Calculated properties

At the HSE06 level, Hg2CuBSe4 (space group I-4, No. 82) shows a calculated least direct gap of 0.71 eV, a calculated band gap with spin-orbit coupling of 0.62 eV and a calculated least direct gap with spin-orbit coupling of 0.62 eV.

At the HSE06 level, the silver rhenium fluoride AgReF6 (space group R-3, No. 148) shows a calculated least direct gap of 1.78 eV.

According to HSE06, Ta4InTe6Se2 (space group Imm2, No. 44) has a calculated least direct gap of 0.75 eV.

At the HSE06 level, the strontium silver zinc fluoride SrAg2ZnF8 (space group P-1, No. 2) shows a calculated least direct gap of 2.90 eV.

According to HSE06, C7H9LiO9S (space group P-1, No. 2) has a calculated least direct gap of 3.17 eV and a calculated band gap with spin-orbit coupling of 3.17 eV.

At the HSE06 level, CsNaFe2I8 (space group P-3) shows a calculated least direct gap of 2.38 eV and a calculated band gap with spin-orbit coupling of 2.17 eV.

At the HSE06 level, InPSe2S2 (space group C2, No. 5) shows a calculated least direct gap of 3.04 eV and a calculated band gap with spin-orbit coupling of 2.73 eV.

At the HSE06 level, the cesium lithium cerium fluoride Cs2LiCeF6 (space group Fm-3m, No. 225) shows a calculated least direct gap of 5.09 eV.

At the HSE06 level, the lithium strontium hafnium chloride Li2SrHfCl8 (space group P-1, No. 2) shows a calculated least direct gap of 5.14 eV, a calculated band gap with spin-orbit coupling of 4.93 eV and a calculated least direct gap with spin-orbit coupling of 5.10 eV.

According to GW (G₀W₀@r²SCAN), Er2O2Se (space group P-3m1) (remark: 4f levels left out) has a calculated least direct gap of 3.86 eV, a quasiparticle weight at valence top of 0.81 and a quasiparticle weight at conduction bottom of 0.84.

According to HSE06, the yttrium scandium indium sulfide Y2ScInS6 (space group R3, No. 146) has a calculated least direct gap of 2.93 eV and a calculated band gap with spin-orbit coupling of 2.62 eV.

At the HSE06 level, Na3Ce2C4O12F (space group P63/mmc, No. 194) shows a calculated least direct gap of 4.62 eV.